First-principles data

| Compound | Space group | Case | Functional | Remark | Ionization energy [eV] |
|---|---|---|---|---|---|
| radium telluride | - | thin film exposing the (110) face, around 13 angstroms thick, outermost radium swapped out for barium | HSE03 | - | 4.23 |
| Cd$_2$OSe | Cmc2$_1$, no. 36 | (100) face, 9.3 Å slab | BEEF-vdW | - | 5.71 |
| RbNa$_2$TaSe$_4$ | I$\bar{4}$2m, no. 121 | (100) face, 7.5 Å slab | hybrid DFT (HSE06) | - | 6.27 |
| Y$_2$CrMnO$_6$ | P2$_1$/c, no. 14 | (010) face, 11.3 Å slab | DFT (r2SCAN) | not the ground state | 4.63 |